Crystal & Case & Method & Remark & Result \\
\hline
amorphous Ga-Zn oxide (Ga:Zn = 1:5) & Zn atom (bonded to 4 O; 2.56 Å from the defect) at an O vacancy holding one H (charge +1; as H on metal; the missing O was bonded to 4 Zn; nearest metals Zn at 1.8 Å, Zn at 1.9 Å, Zn at 2.6 Å, Zn at 2.7 Å and Zn at 3.1 Å) & LAK on r2SCAN geometries & such values missed their lab check; a learned potential made the glass & ⁶⁷Zn quadrupolar coupling constant C_Q 23.9 MHz \\
In-Zn-O in the amorphous phase (In:Zn at. ratio 1:2) & Zn atom (bonded to 4 O; 3.11 Å from the defect) at interstitial H (charge +1; as a hydroxyl; nearest metals Zn at 2.2 Å, In at 2.5 Å, In at 2.7 Å, Zn at 2.8 Å and Zn at 2.9 Å) & LAK on r2SCAN geometries & such values missed their lab check; a learned potential made the glass & ⁶⁷Zn quadrupolar coupling constant C_Q -7.5 MHz \\
In-Zn-O in the amorphous phase (In:Zn at. ratio 1:3) & Zn atom (bonded to 4 O at 1.96 to 2.01 Å), defect-free, quenched sample 5 & HSE06 on r2SCAN geometries & such values missed their lab check; a learned potential made the glass & ⁶⁷Zn quadrupolar coupling constant C_Q 20.3 MHz \\
Ga-Zn-O in the amorphous phase (Ga:Zn at. ratio 1:2) & Zn atom (bonded to 4 O; 3.07 Å from the defect) at an O vacancy holding one H (charge +1; as H on metal; the missing O was bonded to 1 Ga and 3 Zn; nearest metals Ga at 1.8 Å, Zn at 2.0 Å, Zn at 2.3 Å, Zn at 3.1 Å and Ga at 3.4 Å) & r2SCAN & such values missed their lab check; a learned potential made the glass; includes a lasting rearrangement of the glass & ⁶⁷Zn quadrupolar coupling constant C_Q 11.7 MHz; quadrupolar asymmetry 0.71 \\
amorphous oxide with a metal composition of In:Ga:Zn = 1:4:1 & Zn atom (bonded to 5 O; 3.92 Å from the defect) at an O vacancy holding one H (charge -1; as H on metal; the missing O was bonded to 3 Ga; nearest metals Ga at 1.6 Å, Ga at 1.7 Å, Ga at 2.1 Å, Ga at 3.4 Å and Ga at 3.5 Å) & r2SCAN & such values missed their lab check; a learned potential made the glass; metals trap two of the electrons, and in HSE06 such forms are almost never as stable as charge +1 & ⁶⁷Zn quadrupolar coupling constant C_Q 14.5 MHz; quadrupolar asymmetry 0.56 \\
amorphous oxide with a metal composition of In:Ga:Zn = 1:3:6 & Zn atom (bonded to 4 O; 3.60 Å from the defect) at an O vacancy holding one H (charge -1; as H on metal; the missing O was bonded to 4 Zn; nearest metals Zn at 1.6 Å, Zn at 1.8 Å, Zn at 1.8 Å, Zn at 2.3 Å and Zn at 3.1 Å) & r2SCAN & such values missed their lab check; a learned potential made the glass; metals trap two of the electrons, and in HSE06 such forms are almost never as stable as charge +1; the sign means little, as η is near 1 & ⁶⁷Zn quadrupolar coupling constant C_Q -27.1 MHz; quadrupolar asymmetry 0.91 \\
amorphous oxide with a metal composition of In:Ga:Zn = 2:1:3 & Zn atom (bonded to 4 O; 3.45 Å from the defect) at an O vacancy (charge +2; the missing O was bonded to 2 In and 2 Zn; nearest metals In at 2.4 Å, In at 2.4 Å, Zn at 2.6 Å, Zn at 3.4 Å and Zn at 3.5 Å) & LAK on r2SCAN geometries & such values missed their lab check; a learned potential made the glass & ⁶⁷Zn quadrupolar coupling constant C_Q 28.5 MHz \\
In-Zn-O in the amorphous phase (In:Zn at. ratio 1:5) & Zn atom (bonded to 4 O; 2.71 Å from the defect) at an O vacancy with one H 2.6 Å away (charge +1; as H on metal; the missing O was bonded to 1 In and 3 Zn; the metals nearest to the vacant site are Zn at 2.4 Å, Zn at 2.6 Å, Zn at 2.7 Å, In at 2.9 Å and Zn at 3.1 Å) & r2SCAN & such values missed their lab check; a learned potential made the glass; includes a lasting rearrangement of the glass & ⁶⁷Zn quadrupolar coupling constant C_Q -33.8 MHz; quadrupolar asymmetry 0.77 \\